DFT results

- Cu2SiP2 (I-42d, tetragonal): DFT (r2SCAN) density 4.61 g/cm³, energy above competing phases 10 meV/atom, cohesive energy 3.99 eV/atom, states at Fermi level 0.029 per eV per atom
- NbNi3Zn2Sb3 (Imm2): DFT (PBE) density 7.91 g/cm³, energy above competing phases -1 meV/atom, cohesive energy 3.77 eV/atom, states at Fermi level 0.09 per eV per atom
- TlCu2PtO4 (I4/mmm): r2SCAN+rVV10 density 9.51 g/cm³, energy above competing phases 37 meV/atom, cohesive energy 4.26 eV/atom, states at Fermi level 0.09 per eV per atom
- vacancy-ordered double perovskite Rb2TeCl6: r2SCAN+rVV10 density 3.25 g/cm³, energy above competing phases -87 meV/atom, cohesive energy 2.90 eV/atom [experiment: density = 3.144 g/cm³ (K2PtCl6 type, 298 K, under toluene, pycnometry)]